DFT results

The reaction O-H* + LaCp3 → O-La(C5H5)2* + CpH (LaCp3 = tris(cyclopentadienyl)lanthanum) at a full inhibitor layer of (dimethylamino)trimethylsilane (bound by SiMe3(NMe2) + H* → SiC3H9* + C2H7N; 2.5 per nm²) on a-HfO₂ with a surface OH coverage of 6.7 per nm² (surface cell area 1.19 nm², p = 10 Pa) was studied in transition-state theory on rev-vdW-DF2//r2SCAN+rVV10 (remark: not checked against measurements; one patch of a glass that a learned potential made; with estimated vibrations), where its log₁₀ of the net reaction rate per surface site (s⁻¹) at 150 °C, side reactions ignored equals -16.7, its log₁₀ of the net reaction rate per surface site (s⁻¹) at 250 °C, side reactions ignored equals -13.9 and its log₁₀ of the net reaction rate per surface site (s⁻¹) at 350 °C, side reactions ignored equals -12.0. Within r2SCAN+rVV10, bis(ethylcyclopentadienyl)ruthenium adsorbed on a full inhibitor layer of acetone (bound by acetone → C3H5O* + ½ H2; 4.4 per nm²), less one molecule per cell, on clean Ru(0001) surface (1.57 nm² surface unit cell) (remark: not checked against measurements) is found to have a ΔE_ads for the molecularly adsorbed state (negative = stable) of -1.06 eV. Within HSE06-D3(BJ)//r2SCAN+rVV10, the reaction O-H* + Ta(NtBu)(NMe2)3 → O-Ta(NHtBu)(NMe2)3* (Ta(NtBu)(NMe2)3 = (tert-butylimido)tris(dimethylamido)tantalum) at a full inhibitor layer of (dimethylamino)trimethylsilane (bound by SiMe3(NMe2) + H* → SiC3H9* + C2H7N; 2.8 per nm²) on a-SiO₂ with a surface OH coverage of 4.1 per nm² (1.45 nm² surface unit cell) (remark: not checked against measurements; one patch of a glass that a learned potential made; the slab has a lower form) is found to have an ETS relative to the separated reactants of 1.84 eV, an energy barrier with respect to the adsorbed state of 2.60 eV and an energy change of reaction from isolated reactants to adsorbed products of 1.22 eV. Within transition-state theory on r2SCAN+rVV10, the reaction C8H17S* + H2 → OctSH + H* at a full inhibitor layer of 1-octanethiol (bound by OctSH → C8H17S* + ½ H2; 6.1 per nm²) on clean Cu(111) surface (surface cell area 1.48 nm², p = 10 Pa) (remark: this method missed its lab check on layers' densities and losses; a higher saddle may lie on the way) is found to have a log₁₀ of the net reaction rate per surface site (s⁻¹) at 150 °C, side reactions ignored of -18.3, a log₁₀ of the net reaction rate per surface site (s⁻¹) at 250 °C, side reactions ignored of -12.9, a log₁₀ of the net reaction rate per surface site (s⁻¹) at 350 °C, side reactions ignored of -9.2 and a log₁₀ of the net reaction rate per surface site (s⁻¹) at 450 °C, side reactions ignored of -6.6. The reaction [C5H15NSi]* + HfCl4 → [C5H15NSi]·HfCl4 at a full inhibitor layer of (dimethylamino)trimethylsilane (bound by SiMe3(NMe2) → SiMe3(NMe2)*; 0.9 per nm²) on amorphous Al2O3 with 7.2 F per nm² (1.11 nm² cell, gas at 10 Pa) was studied in transition-state theory on ωB97M-V//r2SCAN+rVV10 (remark: not checked against measurements; one patch of a glass that a learned potential made; the slab has a lower form; with estimated vibrations), where its log₁₀ of the net reaction rate per surface site (s⁻¹) at 150 °C, side reactions ignored equals -19.6, its log₁₀ of the net reaction rate per surface site (s⁻¹) at 250 °C, side reactions ignored equals -13.5 and its log₁₀ of the net reaction rate per surface site (s⁻¹) at 350 °C, side reactions ignored equals -10.7. Within r2SCAN+rVV10, the reaction F* + MoO2Cl2 → MoO2FCl2* (bound by one of its O in the place of that F) on fluorine-terminated TiN(111) with fluorine on every site that the next nitrogen layer would occupy (0.93 nm² surface unit cell) (remark: other bonds change too) is found to have a bond distance of the new Mo-F bond in the final state of 1.88 Å and a bond distance of the new O-Ti bond in the final state of 2.04 Å. Tetrakis(dimethylamido)hafnium adsorbed on a full inhibitor layer of (tert-butyl)(dimethylamino)dimethylsilane (bound by SiMe2(tBu)(NMe2) → SiC8H20N* + ½ H2; 2.0 per nm²), less one molecule per cell, on bare W(110) (1.48 nm² cell, gas at 10 Pa) was studied in transition-state theory on r2SCAN+rVV10 (remark: not checked against measurements; with estimated vibrations), where its base-10 logarithm of the equilibrium fractional coverage of the intact adsorbate at 250 °C, without reactions equals -7.6. Within transition-state theory on ωB97M-V//r2SCAN+rVV10, H2 adsorbed on β-Si3N4(0001) with 6.0 OH and 6.0 NH per nm², carrying the product of O-H* + RuCpEt(CO)2 → O-Ru(C5H5)(CO)2* + C2H6 (1.50 nm² cell) (remark: not checked against measurements; the slab has a lower form) is found to have an Arrhenius activation energy of molecular desorption at 250 °C of 0.01 eV, a common logarithm of k_des in s⁻¹ for the molecularly adsorbed species leaving intact at 150 °C of 12.7, a common logarithm of k_des in s⁻¹ for the molecularly adsorbed species leaving intact at 250 °C of 12.8, a common logarithm of k_des in s⁻¹ for the molecularly adsorbed species leaving intact at 350 °C of 12.8 and a common logarithm of k_des in s⁻¹ for the molecularly adsorbed species leaving intact at 450 °C of 12.8.